We ran r2SCAN+rVV10 on a freestanding HfO$_{2}$ thin film with (111) orientation and 5 cation layers derived from the R3 bulk structure (indexed on a 5.1 × 5.1 × 5.1 Å cell, 1×2 cell, with 1 × (O²⁻ added on the positive face and O²⁻ taken off on the negative face) per 88 Å² cell, faces named by its polarization as cut) (remark: not checked against measurements; the film left that phase as it relaxed, and what it became depends on the search) and found that its spacing between cation layers 1 and 2 (counted from the polarization's positive face) is 2.980 Å, its spacing between cation layers 2 and 3 (counted from the polarization's positive face) is 2.956 Å, its spacing between cation layers 3 and 4 (counted from the polarization's positive face) is 2.967 Å and its spacing between cation layers 4 and 5 (counted from the polarization's positive face) is 2.962 Å.

We ran r2SCAN+rVV10 on a free-standing (100) film of 8 cation layers cut from tetragonal (P42/nmc) ZrO2 (indexed on a 3.6 × 3.6 × 5.2 Å cell, with 1 HF taken up on each face per 37 Å² cell) (remark: not checked against measurements) and found that its spacing between cation layers 1 and 2 (counted from the surface, mean of both faces) is 1.473 Å, its spacing between cation layers 2 and 3 (counted from the surface, mean of both faces) is 2.042 Å, its spacing between cation layers 3 and 4 (counted from the surface, mean of both faces) is 1.652 Å and its spacing between cation layers 4 and 5 (counted from the surface, mean of both faces) is 1.939 Å.

When a free-standing Hf$_{0.5}$Zr$_{0.5}$O$_{2}$ slab (parent phase: tetragonal P42/nmc, orientation: (001), cation layers: 12) (indexed on a 3.6 × 3.6 × 5.2 Å cell, Hf and Zr in alternate planes, bare) is calculated with r2SCAN+rVV10 (remark: not checked against measurements), the spacing between cation layers 1 and 2 (counted from the surface, mean of both faces) is 2.634 Å, the spacing between cation layers 2 and 3 (counted from the surface, mean of both faces) is 2.609 Å, the spacing between cation layers 3 and 4 (counted from the surface, mean of both faces) is 2.596 Å, the spacing between cation layers 4 and 5 (counted from the surface, mean of both faces) is 2.591 Å, the spacing between cation layers 5 and 6 (counted from the surface, mean of both faces) is 2.590 Å and the spacing between cation layers 6 and 7 (counted from the surface, mean of both faces) is 2.590 Å.

We ran r2SCAN+rVV10 on a (0001)-cut slab of B4 (wurtzite, P63mc) ZnO with 3 cationic layers and vacuum on both sides (2×2 cell, with 2 × (OH⁻ added on the positive face and H⁺ added on the negative face) per 36 Å² cell) (remark: not checked against measurements) and found that its spacing between cation layers 1 and 2 (counted from the polarization's positive face) is 2.621 Å and its spacing between cation layers 2 and 3 (counted from the polarization's positive face) is 2.607 Å.

When a free-standing (112) film of 4 cation layers cut from anatase (I41/amd) TiO2 (bare) is calculated with r2SCAN+rVV10 (remark: not checked against measurements), the spacing between cation layers 1 and 2 (counted from the surface, mean of both faces) is 2.271 Å and the spacing between cation layers 2 and 3 (counted from the surface, mean of both faces) is 2.317 Å.

We ran r2SCAN+rVV10 on a free-standing β-Ga$_{2}$O$_{3}$ (001) slab (C2/m phase) with 6 cation layers (indexed on a 12.2 × 3.0 × 5.8 Å cell, 2×1 cell, with 4 HF taken up on each face per 37 Å² cell) (remark: not checked against measurements) and found that its spacing between cation layers 1 and 2 (counted from the surface, mean of both faces) is 2.712 Å, its spacing between cation layers 2 and 3 (counted from the surface, mean of both faces) is 2.932 Å and its spacing between cation layers 3 and 4 (counted from the surface, mean of both faces) is 2.713 Å.